First-principles data

Task: estimate the optB88-vdW//rev-vdW-DF2 result for SiH2Cl adsorbed on Si-terminated MnP-type RhSi(011) (axes b < a < c) precovered with 4.4 CH2CHCH2 per nm² (cell cross-section 1.58 nm^2) (remark: the same calculation in rev-vdW-DF2 missed its lab check on clean surfaces; the layer rearranges into a higher form than its reference, and a lower one may exist).
Answer: ΔE_form with SiH₄, HCl and H₂ gases as the energy reference -1.38 eV

Task: estimate the transition-state theory with Eckart tunneling on ωB97M-V//ωB97X-D3(BJ) result for the gas-phase reaction WCl₄F₂ + HF → WCl₃F₃ + HCl (remark: this method missed its lab check on rates).
Answer: common logarithm of the high-pressure limiting rate coefficient in cm³ molecule⁻¹ s⁻¹ at 100 °C -21.9, common logarithm of the high-pressure limiting rate coefficient in cm³ molecule⁻¹ s⁻¹ at 200 °C -20.0, common logarithm of the high-pressure limiting rate coefficient in cm³ molecule⁻¹ s⁻¹ at 300 °C -18.8 and common logarithm of the high-pressure limiting rate coefficient in cm³ molecule⁻¹ s⁻¹ at 400 °C -17.9

Task: estimate the ωB97M-V//ωB97X-D3(BJ) result for the gas-phase dissociation SbCl2(OtBu)⁺ → SbCl(OtBu) + Cl⁺ (remark: not checked against measurements; the ion is at best metastable).
Answer: 0 K dissociation energy 7.11 eV

Q: What does r²SCAN+rVV10 give for an Al atom (bonded to 3 C, and to O of the surface) of intact adsorbed AlMe3 on clean m-HfO₂(1̄11) (adsorbed at a surface density of 0.76 × 10¹⁴ per cm²)?
A: The Al-C bond length (min) is 1.96 angstrom, the largest bonded Al–C distance is 2.10 angstrom, the Al(adsorbate)-O(surface) bond distance is 1.79 angstrom and the vertical position with respect to the top non-H surface atom prior to adsorption is 1.7 angstrom.

Task: estimate the r²SCAN+rVV10 result for a shorted capacitor of polar (Pca21) Hf0.5Zr0.5O2 (001) between O-ended RuO2(100) electrodes (8 cation planes thick, ordered alloy, rutile RuO2 strained to fit the film, abrupt single-domain model, polarization counted from cubic fluorite, with 1 O removed for each outermost cation at its top interface, polarized away from the top interface) (remark: not checked against measurements; an electrode reconstructed; an energy is sensitive to spin; the reference film became distorted at an interface; includes any change in the interface's reconstruction).
Answer: formation energy of the O-deficient interface from the stoichiometric one, referenced to O₂ at 0 K without correction 2.75 eV per O removed

Task: estimate the DD-r²SCAN result for diffusion of interstitial As in diamond (C) (path: the lowest for long-range travel, charge -1) (remark: a change of spin could lower the barrier).
Answer: migration energy ΔEm 8.40 eV

Task: estimate the DFT-r2SCAN result for the 18 Ga atoms in a-InGaO (In:Ga = 3:1) (quenched structure 5, no defects) (remark: not checked against measurements; a learned potential made the glass).
Answer: initial-state ΔBE(Ga 1s), avg. of the 9 atoms bonded to 4 O vs. avg. of all Ga 0.02 eV and initial-state ΔBE(Ga 1s), avg. of the 7 atoms bonded to 5 O vs. avg. of all Ga -0.05 eV

Q: What does DFT-r2SCAN give for an O atom (bonded to 4 In; 3.92 Å from the defect) at an O vacancy holding one H (charge +1; as H on metal; the missing O was bonded to 3 In; nearest metals In at 2.1 Å, In at 2.2 Å, In at 2.9 Å, In at 3.7 Å and In at 3.7 Å) in amorphous 4:1:1 indium-gallium-zinc oxide (remark: such values missed their lab check; a learned potential made the glass)?
A: The ¹⁷O NMR quadrupolar coupling parameter C_Q is 4.46 MHz and the EFG asymmetry parameter η is 0.57.